Computed values

| crystal | space group | system | functional | remark | formation energy [eV/atom] | experiment |
|---|---|---|---|---|---|---|
| Li2UTe3 | No. 12 | - | r2SCAN | doubtful: it includes the strain energy of another functional's geometry | -1.06 | - |
| LiCd2InSe4 | I-42m | - | HSE06 | - | -0.89 | - |
| FeMnSe3 | Cmc21 | - | SevenNet-l3i5 (machine-learned potential) | - | -0.34 | - |
| BaHfSn2O6 | P4mm | - | MACE-MPA-0 (machine-learned potential) | - | -2.48 | - |
| TiBi | No. 194 | started as NiAs type | LAK | doubtful: it includes the strain energy of another functional's geometry | 0.03 | - |
| Mo2GaC MAX phase | No. 194 | - | PBEsol | - | -0.19 | - |
| Cs2TcFCl5 | No. 107 | - | r²SCAN+SOC | - | -1.72 | - |
| C14H12N2S4 | P-1 | - | r2SCAN | doubtful: it includes the strain energy of another functional's geometry | 0.00 | - |
| PtAlIn | No. 129 | - | LAK | doubtful: it includes the strain energy of another functional's geometry | -0.76 | - |
| Cu4Rh2NiAl7 | C2/m | - | SOGGA | doubtful: it includes the strain energy of another functional's geometry | -0.54 | - |
| SrNiSb2O6 | No. 146 | - | r2SCAN | - | -1.78 | - |
| Mo2AlN | P63/mmc | - | r2SCAN | doubtful: it includes the strain energy of another functional's geometry | -0.28 | - |
| CSi3 | P-4m2 | - | MACE-MPA-0 (machine-learned potential) | doubtful: it relaxed to a cell whose proportions differ from the given one's by over 8% | 0.16 | - |
| In7PN4Sb2 | No. 160 | - | HSE06 | - | 0.19 | - |
| CeNi2P2 | No. 139 | - | PBEsol | - | -1.08 | - |
| BaMnSb2 | No. 129 | - | r2SCAN | - | -0.82 | - |
| Hg3Cd5S7Se | No. 156 | - | PET-MAD-S 1.6 (machine-learned potential) | - | -0.59 | - |
| Zr4Hf5Ti3V4 | No. 107 | - | r2SCAN | doubtful: it includes the strain energy of another functional's geometry | 0.15 | - |
| Hf4Fe2IrRh | No. 123 | - | PBEsol | - | -0.63 | - |
| LaRuC2 | P41 | - | optPBE-vdW | doubtful: it includes the strain energy of another functional's geometry | -0.27 | - |
| AgCuHgSnS4 | No. 82 | - | r2SCAN | - | -0.35 | - |
| Nb2WCo4Ag | Pmmm | - | r2SCAN | - | 0.28 | - |
| TiPdGeSi | No. 31 | - | r2SCAN | - | -0.41 | - |
| Co4NiCu | No. 174 | - | PET-OMat-S (machine-learned potential) | - | 0.07 | - |
| B2 MgLa | Pm-3m | - | HSE06 | - | -0.16 | formation enthalpy -5.7 kcal/mol, or -0.124 eV/atom (298 K) |
| YLuN2 | No. 164 | - | WC | - | -2.14 | - |
| NiAg2Mn2O6 | No. 146 | - | r²SCAN+rVV10 | doubtful: it includes the strain energy of another functional's geometry | -1.42 | - |
| Nb3HfO8 | Pmmm | - | PBEsol | - | -2.85 | - |
| NbRu4Al3 | No. 139 | - | optB88-vdW | doubtful: it includes the strain energy of another functional's geometry | -0.63 | - |
| CoNi5Cu10 | No. 65 | - | r2SCAN | - | 0.07 | - |
| Cr4SiN3 | No. 194 | - | PBEsol | not the ground state; doubtful | -0.49 | - |
| URh2Ge2 | Fmmm | - | PBEsol | - | -0.51 | - |